{"compound": "an isolated pair of neutral S and Tl atoms", "system": "lowest electronic state found, head-on collision, by centre-of-mass energy", "method": "scalar-relativistic PBE0", "remark": "not checked against measurements; lacks spin-orbit coupling, which matters here", "minimum interatomic separation R_min in a collision at 1 eV [Å]": 1.816, "minimum interatomic separation R_min in a collision at 3 eV [Å]": 1.737, "minimum interatomic separation R_min in a collision at 10 eV [Å]": 1.578, "minimum interatomic separation R_min in a collision at 30 eV [Å]": 1.363, "minimum interatomic separation R_min in a collision at 100 eV [Å]": 1.087}
{"compound": "an isolated pair of neutral Cd and Bi atoms", "system": "lowest electronic state found, head-on collision, by centre-of-mass energy", "method": "scalar-relativistic CCSD(T)", "remark": "not checked against measurements", "minimum interatomic separation R_min in a collision at 300 eV [Å]": 1.036}
{"compound": "isolated neutral Sr–La diatomic system", "system": "head-on approach along the lowest potential curve found, at the stated c.m. energy", "method": "scalar-relativistic CCSD(T)", "remark": "not checked against measurements", "minimum interatomic separation R_min in a collision at 10 eV [Å]": 1.948, "minimum interatomic separation R_min in a collision at 30 eV [Å]": 1.626, "minimum interatomic separation R_min in a collision at 100 eV [Å]": 1.277, "minimum interatomic separation R_min in a collision at 300 eV [Å]": 0.976, "minimum interatomic separation R_min in a collision at 1000 eV [Å]": 0.704}
{"compound": "isolated neutral Ar–Cu diatomic system", "system": "head-on approach along the lowest potential curve found, at the stated c.m. energy", "method": "scalar-relativistic MP2", "remark": "not checked against measurements", "minimum interatomic separation R_min in a collision at 1 eV [Å]": 1.950, "minimum interatomic separation R_min in a collision at 3 eV [Å]": 1.687, "minimum interatomic separation R_min in a collision at 10 eV [Å]": 1.432, "minimum interatomic separation R_min in a collision at 30 eV [Å]": 1.193, "minimum interatomic separation R_min in a collision at 100 eV [Å]": 0.919, "minimum interatomic separation R_min in a collision at 300 eV [Å]": 0.700}
{"compound": "isolated neutral H–Sb diatomic system", "system": "head-on approach along the lowest potential curve found, at the stated c.m. energy", "method": "scalar-relativistic Hartree-Fock", "remark": "not checked against measurements", "minimum interatomic separation R_min in a collision at 1 eV [Å]": 1.279, "minimum interatomic separation R_min in a collision at 3 eV [Å]": 1.184, "minimum interatomic separation R_min in a collision at 10 eV [Å]": 1.007, "minimum interatomic separation R_min in a collision at 30 eV [Å]": 0.788, "minimum interatomic separation R_min in a collision at 100 eV [Å]": 0.536, "minimum interatomic separation R_min in a collision at 300 eV [Å]": 0.358}
{"compound": "an isolated pair of neutral Ba and Hg atoms", "system": "lowest electronic state found, head-on collision, by centre-of-mass energy", "method": "scalar-relativistic CCSD(T)", "remark": "not checked against measurements", "minimum interatomic separation R_min in a collision at 3000 eV [Å]": 0.578}
{"compound": "isolated neutral H–Mo diatomic system", "system": "head-on approach along the lowest potential curve found, at the stated c.m. energy", "method": "scalar-relativistic r2SCAN", "remark": "not checked against measurements", "minimum interatomic separation R_min in a collision at 1000 eV [Å]": 0.185, "minimum interatomic separation R_min in a collision at 3000 eV [Å]": 0.0986}
{"compound": "isolated neutral Ti–Os diatomic system", "system": "head-on approach along the lowest potential curve found, at the stated c.m. energy", "method": "scalar-relativistic CCSD(T)", "remark": "not checked against measurements; lacks spin-orbit coupling, which matters here", "minimum interatomic separation R_min in a collision at 1 eV [Å]": 1.523, "minimum interatomic separation R_min in a collision at 3 eV [Å]": 1.484, "minimum interatomic separation R_min in a collision at 10 eV [Å]": 1.391, "minimum interatomic separation R_min in a collision at 30 eV [Å]": 1.250, "minimum interatomic separation R_min in a collision at 100 eV [Å]": 1.044}
{"compound": "isolated neutral Ar–Xe diatomic system", "system": "head-on approach along the lowest potential curve found, at the stated c.m. energy", "method": "scalar-relativistic ωB97M-V", "remark": "the same calculation in r2SCAN missed its lab check on noble gases' repulsion below 80 eV", "minimum interatomic separation R_min in a collision at 1 eV [Å]": 2.704, "minimum interatomic separation R_min in a collision at 3 eV [Å]": 2.367, "minimum interatomic separation R_min in a collision at 10 eV [Å]": 1.962, "minimum interatomic separation R_min in a collision at 30 eV [Å]": 1.567, "minimum interatomic separation R_min in a collision at 100 eV [Å]": 1.188, "minimum interatomic separation R_min in a collision at 300 eV [Å]": 0.874}
{"compound": "isolated neutral Co–Zr diatomic system", "system": "head-on approach along the lowest potential curve found, at the stated c.m. energy", "method": "scalar-relativistic CCSD(T)", "remark": "not checked against measurements; less sure, as one determinant describes the pair poorly", "minimum interatomic separation R_min in a collision at 30 eV [Å]": 1.211, "minimum interatomic separation R_min in a collision at 100 eV [Å]": 0.994}
{"compound": "isolated neutral Zr–Nb diatomic system", "system": "head-on approach along the lowest potential curve found, at the stated c.m. energy", "method": "scalar-relativistic MP2", "remark": "not checked against measurements", "minimum interatomic separation R_min in a collision at 30 eV [Å]": 1.354, "minimum interatomic separation R_min in a collision at 100 eV [Å]": 1.130, "minimum interatomic separation R_min in a collision at 300 eV [Å]": 0.905, "minimum interatomic separation R_min in a collision at 1000 eV [Å]": 0.656}
{"compound": "an isolated pair of neutral Ne and Pb atoms", "system": "lowest electronic state found, head-on collision, by centre-of-mass energy", "method": "scalar-relativistic PBE0", "remark": "not checked against measurements; lacks spin-orbit coupling, which matters here", "minimum interatomic separation R_min in a collision at 1 eV [Å]": 2.108, "minimum interatomic separation R_min in a collision at 3 eV [Å]": 1.839, "minimum interatomic separation R_min in a collision at 10 eV [Å]": 1.546, "minimum interatomic separation R_min in a collision at 30 eV [Å]": 1.289, "minimum interatomic separation R_min in a collision at 100 eV [Å]": 1.019}
{"compound": "isolated neutral Li–Ru diatomic system", "system": "head-on approach along the lowest potential curve found, at the stated c.m. energy", "method": "scalar-relativistic ωB97M-V", "remark": "not checked against measurements", "minimum interatomic separation R_min in a collision at 1 eV [Å]": 1.595, "minimum interatomic separation R_min in a collision at 3 eV [Å]": 1.407, "minimum interatomic separation R_min in a collision at 10 eV [Å]": 1.157, "minimum interatomic separation R_min in a collision at 30 eV [Å]": 0.942, "minimum interatomic separation R_min in a collision at 100 eV [Å]": 0.700, "minimum interatomic separation R_min in a collision at 300 eV [Å]": 0.4982}
{"compound": "isolated neutral Kr–Sb diatomic system", "system": "head-on approach along the lowest potential curve found, at the stated c.m. energy", "method": "scalar-relativistic ωB97M-V", "remark": "not checked against measurements", "minimum interatomic separation R_min in a collision at 1000 eV [Å]": 0.686, "minimum interatomic separation R_min in a collision at 3000 eV [Å]": 0.4809}
{"compound": "isolated neutral Ag–Bi diatomic system", "system": "head-on approach along the lowest potential curve found, at the stated c.m. energy", "method": "scalar-relativistic ωB97M-V", "remark": "not checked against measurements; lacks spin-orbit coupling, which matters here", "minimum interatomic separation R_min in a collision at 1 eV [Å]": 2.108, "minimum interatomic separation R_min in a collision at 3 eV [Å]": 1.993, "minimum interatomic separation R_min in a collision at 10 eV [Å]": 1.789, "minimum interatomic separation R_min in a collision at 30 eV [Å]": 1.557, "minimum interatomic separation R_min in a collision at 100 eV [Å]": 1.282}
{"compound": "isolated neutral Be–Rb diatomic system", "system": "head-on approach along the lowest potential curve found, at the stated c.m. energy", "method": "scalar-relativistic LDA", "remark": "not checked against measurements", "minimum interatomic separation R_min in a collision at 1 eV [Å]": 2.277, "minimum interatomic separation R_min in a collision at 3 eV [Å]": 1.860, "minimum interatomic separation R_min in a collision at 10 eV [Å]": 1.400, "minimum interatomic separation R_min in a collision at 30 eV [Å]": 1.089, "minimum interatomic separation R_min in a collision at 100 eV [Å]": 0.781, "minimum interatomic separation R_min in a collision at 300 eV [Å]": 0.537}
{"compound": "an isolated pair of neutral Cl and Ta atoms", "system": "lowest electronic state found, head-on collision, by centre-of-mass energy", "method": "scalar-relativistic CCSD(T)", "remark": "not checked against measurements; lacks spin-orbit coupling, which matters here; less sure, as one determinant describes the pair poorly", "minimum interatomic separation R_min in a collision at 1 eV [Å]": 1.718, "minimum interatomic separation R_min in a collision at 3 eV [Å]": 1.660}
{"compound": "an isolated pair of neutral Xe and Au atoms", "system": "lowest electronic state found, head-on collision, by centre-of-mass energy", "method": "scalar-relativistic PBE0", "remark": "not checked against measurements", "minimum interatomic separation R_min in a collision at 1 eV [Å]": 2.322, "minimum interatomic separation R_min in a collision at 3 eV [Å]": 2.099, "minimum interatomic separation R_min in a collision at 10 eV [Å]": 1.833, "minimum interatomic separation R_min in a collision at 30 eV [Å]": 1.575, "minimum interatomic separation R_min in a collision at 100 eV [Å]": 1.288, "minimum interatomic separation R_min in a collision at 300 eV [Å]": 1.039}
{"compound": "isolated neutral B–In diatomic system", "system": "head-on approach along the lowest potential curve found, at the stated c.m. energy", "method": "scalar-relativistic LDA", "remark": "not checked against measurements", "minimum interatomic separation R_min in a collision at 1000 eV [Å]": 0.3946, "minimum interatomic separation R_min in a collision at 3000 eV [Å]": 0.2507}
{"compound": "isolated Mn⁰–Mn⁰ atom pair", "system": "head-on approach along the lowest potential curve found, at the stated c.m. energy", "method": "scalar-relativistic CCSD(T)", "remark": "not checked against measurements", "minimum interatomic separation R_min in a collision at 10 eV [Å]": 1.304, "minimum interatomic separation R_min in a collision at 30 eV [Å]": 1.109, "minimum interatomic separation R_min in a collision at 100 eV [Å]": 0.889, "minimum interatomic separation R_min in a collision at 300 eV [Å]": 0.693, "minimum interatomic separation R_min in a collision at 1000 eV [Å]": 0.510, "minimum interatomic separation R_min in a collision at 3000 eV [Å]": 0.3502}
{"compound": "an isolated pair of neutral H and Nb atoms", "system": "lowest electronic state found, head-on collision, by centre-of-mass energy", "method": "scalar-relativistic PBE0", "remark": "not checked against measurements", "minimum interatomic separation R_min in a collision at 1 eV [Å]": 1.210, "minimum interatomic separation R_min in a collision at 3 eV [Å]": 1.123, "minimum interatomic separation R_min in a collision at 10 eV [Å]": 0.949, "minimum interatomic separation R_min in a collision at 30 eV [Å]": 0.742, "minimum interatomic separation R_min in a collision at 100 eV [Å]": 0.519, "minimum interatomic separation R_min in a collision at 300 eV [Å]": 0.3343}
{"compound": "an isolated pair of neutral Co and Mo atoms", "system": "lowest electronic state found, head-on collision, by centre-of-mass energy", "method": "scalar-relativistic ωB97M-V", "remark": "not checked against measurements", "minimum interatomic separation R_min in a collision at 1000 eV [Å]": 0.599, "minimum interatomic separation R_min in a collision at 3000 eV [Å]": 0.420}
{"compound": "isolated neutral Sc–W diatomic system", "system": "head-on approach along the lowest potential curve found, at the stated c.m. energy", "method": "scalar-relativistic r2SCAN", "remark": "not checked against measurements; lacks spin-orbit coupling, which matters here", "minimum interatomic separation R_min in a collision at 1 eV [Å]": 1.713, "minimum interatomic separation R_min in a collision at 3 eV [Å]": 1.637, "minimum interatomic separation R_min in a collision at 10 eV [Å]": 1.488, "minimum interatomic separation R_min in a collision at 30 eV [Å]": 1.300, "minimum interatomic separation R_min in a collision at 100 eV [Å]": 1.058}
{"compound": "isolated neutral Xe–La diatomic system", "system": "head-on approach along the lowest potential curve found, at the stated c.m. energy", "method": "scalar-relativistic MP2", "remark": "not checked against measurements; less sure, as one determinant describes the pair poorly", "minimum interatomic separation R_min in a collision at 100 eV [Å]": 1.377, "minimum interatomic separation R_min in a collision at 300 eV [Å]": 1.044}
{"compound": "isolated neutral P–K diatomic system", "system": "head-on approach along the lowest potential curve found, at the stated c.m. energy", "method": "scalar-relativistic PBE0", "remark": "not checked against measurements", "minimum interatomic separation R_min in a collision at 1000 eV [Å]": 0.4371, "minimum interatomic separation R_min in a collision at 3000 eV [Å]": 0.276}
{"compound": "an isolated pair of neutral Se and Lu atoms", "system": "lowest electronic state found, head-on collision, by centre-of-mass energy", "method": "scalar-relativistic LDA", "remark": "not checked against measurements", "minimum interatomic separation R_min in a collision at 1 eV [Å]": 1.783, "minimum interatomic separation R_min in a collision at 3 eV [Å]": 1.729, "minimum interatomic separation R_min in a collision at 10 eV [Å]": 1.600, "minimum interatomic separation R_min in a collision at 30 eV [Å]": 1.401, "minimum interatomic separation R_min in a collision at 100 eV [Å]": 1.135, "minimum interatomic separation R_min in a collision at 300 eV [Å]": 0.898}
{"compound": "an isolated pair of neutral P and Ti atoms", "system": "lowest electronic state found, head-on collision, by centre-of-mass energy", "method": "scalar-relativistic ωB97M-V", "remark": "not checked against measurements", "minimum interatomic separation R_min in a collision at 1 eV [Å]": 1.656, "minimum interatomic separation R_min in a collision at 3 eV [Å]": 1.577, "minimum interatomic separation R_min in a collision at 10 eV [Å]": 1.409, "minimum interatomic separation R_min in a collision at 30 eV [Å]": 1.181, "minimum interatomic separation R_min in a collision at 100 eV [Å]": 0.927, "minimum interatomic separation R_min in a collision at 300 eV [Å]": 0.688}
{"compound": "isolated neutral Tc–Rh diatomic system", "system": "head-on approach along the lowest potential curve found, at the stated c.m. energy", "method": "scalar-relativistic r2SCAN", "remark": "not checked against measurements", "minimum interatomic separation R_min in a collision at 1000 eV [Å]": 0.687, "minimum interatomic separation R_min in a collision at 3000 eV [Å]": 0.4875}
{"compound": "isolated neutral Fe–Ir diatomic system", "system": "head-on approach along the lowest potential curve found, at the stated c.m. energy", "method": "scalar-relativistic Hartree-Fock", "remark": "not checked against measurements", "minimum interatomic separation R_min in a collision at 300 eV [Å]": 0.856, "minimum interatomic separation R_min in a collision at 1000 eV [Å]": 0.646, "minimum interatomic separation R_min in a collision at 3000 eV [Å]": 0.4693}
{"compound": "isolated neutral Tl–Bi diatomic system", "system": "head-on approach along the lowest potential curve found, at the stated c.m. energy", "method": "scalar-relativistic MP2", "remark": "not checked against measurements; lacks spin-orbit coupling, which matters here", "minimum interatomic separation R_min in a collision at 1 eV [Å]": 2.219, "minimum interatomic separation R_min in a collision at 3 eV [Å]": 2.074, "minimum interatomic separation R_min in a collision at 10 eV [Å]": 1.852, "minimum interatomic separation R_min in a collision at 30 eV [Å]": 1.614, "minimum interatomic separation R_min in a collision at 100 eV [Å]": 1.337}
{"compound": "isolated neutral Xe–Ba diatomic system", "system": "head-on approach along the lowest potential curve found, at the stated c.m. energy", "method": "scalar-relativistic ωB97M-V", "remark": "not checked against measurements", "minimum interatomic separation R_min in a collision at 1 eV [Å]": 2.902, "minimum interatomic separation R_min in a collision at 3 eV [Å]": 2.535, "minimum interatomic separation R_min in a collision at 10 eV [Å]": 2.142, "minimum interatomic separation R_min in a collision at 30 eV [Å]": 1.785, "minimum interatomic separation R_min in a collision at 100 eV [Å]": 1.387, "minimum interatomic separation R_min in a collision at 300 eV [Å]": 1.048}
{"compound": "isolated neutral B–Bi diatomic system", "system": "head-on approach along the lowest potential curve found, at the stated c.m. energy", "method": "scalar-relativistic Hartree-Fock", "remark": "not checked against measurements", "minimum interatomic separation R_min in a collision at 300 eV [Å]": 0.659, "minimum interatomic separation R_min in a collision at 1000 eV [Å]": 0.443, "minimum interatomic separation R_min in a collision at 3000 eV [Å]": 0.2884}